[PET-OMat-S (machine-learned potential)] AlCr6Si (P4/mmm, tetragonal): elastic stiffness coefficient c44 = 117.6 GPa, Voigt-Reuss-Hill Poisson ratio ν_VRH = 0.212, isotropic aggregate VP = 6.946 km/s, speed of sound (shear waves, polycrystal) = 4.198 km/s, θD from the mean sound velocity = 595.8 K
[N12] Co3NiGeSi3 (R3, rhombohedral): density of states within about 0.2 eV of the Fermi energy = 0.393 states/eV per atom
[PBEsol] RuAl2 (Fddd), -3% biaxial strain in the (001) plane: elastic strain energy = 32.06 meV atom⁻¹, mean in-plane normal stress in the tension-positive convention = -13.35 GPa
[PBEsol] L21 GaMnCo2, uniaxially strained by -0.8% along [110]: density of states within about 0.2 eV of the Fermi energy = 0.554 states/eV per atom, Fermi-surface average of vF = 1.909 10⁵ m/s, electron spin polarization in an energy window around EF = 75.79 %, max. atomic spin moment ms = 2.636 μ_B, elastic strain energy = 0.503 meV atom⁻¹, applied uniaxial stress (σ > 0 for tension) = -1.913 GPa [expt.: unstrained GaMnCo2 (L21, Fm-3m): ordered moment 3 μB (for Mn)]
[PBEsol] InPd3Pt4 (I4/mmm, tetragonal) (remark: without LO-TO splitting): highest-frequency Γ mode without LO–TO splitting = 207 cm⁻¹
[MS0] CdPb2I6 (C2/m): me* = 0.44 m_e
[r2SCAN] Al2Ag2La (I4/mmm, tetragonal), under biaxial strain of -0.75% in the (110) plane: min. optical phonon freq. at Γ (imag. as negative) = 58.93 cm⁻¹
[PBEsol] CuCd (P-6m2, hexagonal): density of states within about 0.2 eV of the Fermi energy = 0.311 states/eV per atom, Fermi-surface average of vF = 11.59 10⁵ m/s, Voigt–Reuss–Hill shear modulus = 32.51 GPa, Hill-averaged Young's modulus = 88.43 GPa, elastic stiffness coefficient c11 = 129.8 GPa, elastic stiffness coefficient c12 = 90.54 GPa
[PBEsol] Sn2LaSb (P4/mmm, tetragonal): density of states within about 0.2 eV of the Fermi energy = 0.604 states/eV per atom, Voigt–Reuss–Hill shear modulus = 26.56 GPa, Hill-averaged Young's modulus = 69.88 GPa, elastic stiffness coefficient c11 = 93.82 GPa, elastic stiffness coefficient c12 = 55.79 GPa, elastic stiffness coefficient c13 = 48.06 GPa
[HSE06] Ag2AlGaS3Te (P1) (remark: doubtful): hole effective mass (harmonic mean over directions) = 0.478 m_e
[SevenNet-l3i5 (machine-learned potential)] Al6NbTi (C2/m, monoclinic): ΔEf = -0.43 eV atom⁻¹
[optB88-vdW] Mg5CaAs4 (P-3m1, trigonal), biaxially strained by -4.5% in the (10-10) plane, cell otherwise fixed: elastic strain energy = 39.17 meV atom⁻¹, mean in-plane normal stress in the tension-positive convention = -6.845 GPa